Calculated properties

compound & symmetry & system & theory & remark & result \\
\hline
splitting of adsorbed SiCl3N(C(CH3)(NCH3))(CH3) into surface-bound SiCl3 and N,N'-dimethylacetamidinate fragments on the CoSi2(111) face terminated by silicon & - & Me-amd: N,N'-dimethylacetamidinate & r²SCAN+rVV10//rev-vdW-DF2 & the same calculation in rev-vdW-DF2 missed its lab check; a lower, chelated state may have been missed; only an estimate, as no saddle converged & forward barrier E_a,fwd, referenced to the adsorbed reactant 0.98 eV \\
intermediate of the gas-phase ligand exchange BCl3 + Al(N(CH3)2)3 → BCl2N(CH3)2 + Al(N(CH3)2)2Cl & - & singlet, with both the old and the new bonds & ωB97X-D3(BJ) & - & ΔS(298 K, 1 bar) relative to separated reactants -184.7 J/(mol K); net charge of the first reactant fragment from Hirshfeld population analysis -0.14 e \\
the gas-phase dissociative electron attachment e⁻ + YHCl2 → YHCl⁻ + Cl & - & - & B2GP-PLYP-D3(BJ)//ωB97X-D3(BJ) & not checked against measurements & thermochemical threshold at 0 K 4.20 eV \\
tantalum solute at the Σ9 (221)[1-10] coincidence-site-lattice symmetric tilt boundary in bcc molybdenum & - & one solute atom per 0.89 nm² & DFT (r2SCAN) & not checked against measurements & surface segregation energy from a substitutional site in bulk Mo, solute left at its as-cleaved site (negative if bound) 0.03 eV \\
monoclinic Ga2O3 & - & P_O defect, charge 0, spin 1/2, on the O site with 3 Ga at a mean 1.91 Å, about Cs symmetry, nucleus: Ga with 3 O at 1.83 to 1.84 Å and 1 P at 2.20 Å, 2.2 Å from the atom with the most spin & r²SCAN on HSE06 geometries & this charge is never the stable one; the isotropic part lacks core polarization; in a test radical the isotropic part was over 25% off the all-electron value & ⁶⁹Ga isotropic hyperfine coupling -60.0 MHz; axial hyperfine coupling constant b of ⁶⁹Ga (with A∥ = a + 2b) 4.00 MHz \\
amorphous Ta2O5 with 4.7×10¹⁴ OH/cm² & - & bis(2,4-dimethylpentadienyl)ruthenium adsorbed, 1.27 nm² cell, gas at 10 Pa & transition-state theory on ωB97M-V//r²SCAN+rVV10 & not checked against measurements; one patch of a glass that a learned potential made; the slab has a lower form & log10 of the equilibrium fractional coverage by the intact molecule at 250 °C, ignoring reactions -1.1 \\
S at the Σ3 symmetric tilt boundary with (111) boundary plane and [1-10] tilt axis in fcc Ir & - & one solute atom per 0.77 nm² & DFT (PBEsol) & the same calculation in r2SCAN missed its lab check & E_seg at the most favorable segregation site, relative to a substitutional site in bulk Ir (negative if bound) -0.21 eV \\
non-resonant production of the Te⁺/Br⁻ ion pair by electron impact on gaseous TeBr & - & - & r²SCAN-D4//ωB97X-D3(BJ) & not checked against measurements & thermochemical threshold at 0 K 8.04 eV \\
Nb & Im-3m & Mo on Nb's site at the coherent twin boundary on (112), after sliding sideways from the ideal structure & RPBE on r²SCAN geometries & not checked against measurements & E_seg at the site nearest the fault plane, negative for binding 0.150 eV; ΔE_seg (most favorable site near the fault, negative = segregation favored) 0.029 eV \\
first transition state in the aqueous cleavage of the Si-Cl bond of Si(OSiH3)(OH)2-Cl (a cluster model of SiO2 with leftover Cl) by F⁻ & - & 3 further explicit waters, etchant at 1 mol/L, associative path; at this point: Si-F forms & ωB97M-V/SMD//B3LYP-D4 & - & Wiberg bond index (WBI) for the Si-Cl bond to the departing group 0.73; IAO charge on the central Si atom 1.77 e; IAO atomic charge on the departing Cl atom -0.46 e; bond order (Wiberg) of the nascent Si–F bond 0.16 \\
amorphous InGaZnO4 at zero adsorbate coverage & - & etch step *In + *OH + HCl(g) → *In-Cl + H2O(g) (HCl turning OH into H2O, with its Cl going to In; once the site has reacted with 1 HCl), 1.16 nm² cell & transition-state theory on HSE06-D3(BJ)//r²SCAN+rVV10 & not checked against measurements; one patch of a glass that a learned potential made; the products lie above the transition state; the reference surface relaxed to a lower form & log10 of the rate per empty site in s⁻¹ for gas-phase reactant at 1 Torr crossing the barrier at 250 °C 4.7; log10 of the rate per empty site in s⁻¹ for gas-phase reactant at 1 Torr crossing the barrier at 600 °C 3.8; log10 of the rate constant (s⁻¹) from the adsorbed state at 25 °C 6.2; log10 of the rate constant (s⁻¹) from the adsorbed state at 250 °C 8.8; log10 of the rate constant (s⁻¹) from the adsorbed state at 600 °C 10.2 \\
asymmetric 35.4° grain boundary (1 -4 1)/(-11 -4 5) (Σ27) in bcc Ta & - & - & PBEsol + Landauer transport & the same calculation in r2SCAN missed its lab check & specific resistance 0.811 fΩ m²; electron reflection coefficient R (mean), (1 -4 1) side incidence 59.5 %; electron reflection coefficient R (mean), (-11 -4 5) side incidence 59.0 %; areal Landauer conductance 0.7300 ×10¹⁵ S/m² \\
aqueous reaction SiF3(Si(SiH3)3) + H2O2 → SiF3(OSi(SiH3)3) + H2O & - & undissociated molecules at 1 mol/L in pure water, no explicit solvent & ωB97M-V/SMD//B3LYP-D4 & checked against only a few measurements & reaction Gibbs energy Δ_rG at 25 °C -496.9 kJ/mol; electronic energy difference ΔE_el (products minus reactants) -511.3 kJ/mol \\
gas-phase reaction V(NEtMe)4 + H2O → V(NEtMe)3(OH) + HNEtMe & - & - & ωB97M-V//PBE0-D3(BJ) & not checked against measurements & enthalpy of reaction at 298 K -31.1 kJ/mol; reaction free energy at 298 K and 1 bar -43 kJ/mol; reaction free energy at 500 K and 1 bar -52 kJ/mol; reaction free energy at 700 K and 1 bar -62 kJ/mol \\
bare Rh(111) facet & - & reaction MoF6 → MoF5* + F* (dissociative adsorption), 0.99 nm² cell & r²SCAN+rVV10 & this method missed its lab check on barriers; r2SCAN+rVV10's magnetism here may be an artefact & activation energy from the adsorbed state 0.32 eV; saddle-point energy relative to the separated reactants -1.27 eV; activation energy of the reverse reaction 0.03 eV; overall activation energy, largest rise from any state to a later one 0.32 eV \\
amorphous SiO2 with 4.1×10¹⁴ OH/cm² & - & reaction [CHO2]* + Ru(tmm)(CO)3 → [CHO2]Ru(tmm)(CO)2* + CO (Ru(tmm)(CO)3 = tricarbonyl(trimethylenemethane)ruthenium) at a full inhibitor layer of HCOOH (bound by HCOOH + OH* → CHO2* + H2O; 4.1 per nm²), 1.45 nm² cell, gas at 10 Pa & transition-state theory on optB88-vdW//r²SCAN+rVV10 & not checked against measurements; an unconfirmed saddle; one patch of a glass that a learned potential made; the slab has a lower form; with estimated vibrations & log10 of the rate constant from the adsorbed state in s⁻¹ at 250 °C -5.9 \\
amorphous Si52N56H16 (a model of Si-rich SiN:H at 13 at.% H concentration) & - & one H2O molecule, at one cell's lowest site, centred 2.13 Å from the nearest atom of the undisturbed glass, closest contact H to H 1.71 Å, at rest & r²SCAN+rVV10 & the glass is a bond-switching model; for the intact gas, which may also react with the glass & Bader charge q_mol of the molecule -0.05 e; internuclear distance of the longest bond in the molecule 0.981 angstrom; largest atomic displacement u_max (glass atoms only) 0.17 angstrom; strain energy stored in the glass 0.06 eV \\
amorphous Si3N4 with 4.3 F and 4.3 NH per nm² & - & etch step (*N)SiF3 + FNO(g) → *N(NO) + SiF4(g) (FNO breaking the last Si-N back bond; once the site has reacted with 2 HF), at the Si that starts bonded to F at 1.57, F at 1.58, F at 1.58 and N at 1.67 Å, whose 1.67 Å bond breaks, 1.16 nm² cell & r²SCAN+rVV10 & this method missed its lab check on barriers; a lower path may exist; its edge-sharing tetrahedra may be unusually reactive; one patch of a glass that a learned potential made; one site of one small amorphous model; the surface is metastable, as it has a lower form & activation energy from the adsorbed state 0.42 eV; relative TS energy (separated reactants = 0) -0.06 eV; ΔE‡_rev (adsorbed products → TS) 1.18 eV; ΔE_overall (maximum of later-state minus earlier-state energy, incl. desorption) 0.45 eV \\
gas-phase reaction ZnMe(OiPr) → Zn(OiPr) + Me & - & - & PBE0-D3(BJ) & the same calculation in ωB97M-V missed its lab check & DH_298 (bond dissociation enthalpy) 305.1 kJ/mol; entropy of reaction at 298 K and 1 bar 146 J/(mol K) \\
reaction Ru(tmm)(CO)3* → Ru(tmm)(CO)2* + CO* on Ru(10-11) & - & tmm: trimethylenemethane & rev-vdW-DF2 & this method missed its lab check; the saddle is mainly another motion than the bond's breaking & forward barrier E_a,fwd, referenced to the adsorbed reactant 0.17 eV; transition-state energy relative to the gas-phase reactant -4.13 eV \\
the aqueous cleavage of the Zn-O bond of Zn(OH)(H2O)2-OSn(OH)3 (a cluster model of an oxide of In, Ga, Zn or Sn, such as IGZO or ITO) by HCl & - & 3 further explicit waters, etchant at 1 mol/L, its parts already together, a path on which the metal first binds the new group & B3LYP-D4/C-PCM & this method missed its lab check; the metal has fewer neighbors than in many solids, so may react far more easily than its film; the metal may hold too few waters; ωB97M-V's barriers on metals are below measured ones; forms with a further bridge, which can be much lower, were left out & ΔG at 25 °C from the lower to the upper of the two points defining the ωB97M-V barrier 29.3 kJ/mol \\
pristine (100) surface of TiN & - & reaction [C2H5O]* + MoF6 → F* + [C2H5O]MoF5 at a full inhibitor layer of ethanol (bound by EtOH → C2H5O* + ½ H2; 6.7 per nm²), 1.78 nm² cell, gas at 10 Pa & transition-state theory on optB88-vdW//r²SCAN+rVV10 & not checked against measurements; each molecule is taken to wait as the bound ion; from a constrained structure, not a true saddle; its electronic state is in doubt; the adsorbed precursor is ionized, so this holds only at about one per cell; with estimated vibrations & Arrhenius activation energy of the surface reaction starting from the adsorbed state at 400 °C 1.48 eV; log10 of the rate constant from the adsorbed state in s⁻¹ at 400 °C -0.3 \\
Al3Ti & I4/mmm, tetragonal & randomly placed Al vacancies, D022 structure, 3.1 per 100 lattice sites, or 4% of the Al sites & DFT (PBEsol) & - & shortest Ti–Ti distance 3.75 angstrom; minimum Ti–Al nearest-neighbor distance 2.66 angstrom; shortest Al–Al distance 2.67 angstrom \\
hexagonal GaN & - & O_i defect, charge -1, spin 1/2, about Cs symmetry, nucleus: Ga with 4 N at 1.83 to 1.97 Å, 1.83 Å from the atom with the most spin & hybrid DFT (HSE06) & this charge is never the stable one; the isotropic part lacks core polarization & ⁶⁹Ga principal hyperfine coupling constant (smallest in magnitude) -83.7 MHz; ⁶⁹Ga principal hyperfine coupling constant (second largest in magnitude) -94.6 MHz; ⁶⁹Ga A-tensor eigenvalue of largest magnitude -95.4 MHz \\